Simulation summary

HSE06 predicts that wolframite InTaO4 (+0.5% strain applied along the [010] axis) has a calculated VBM–CBM gap of 5.32 eV.